Calculated properties

DFT-HSE06 predicts that Ba2CdH6 in P-3m1 has a calculated VBM–CBM gap of 2.3 eV.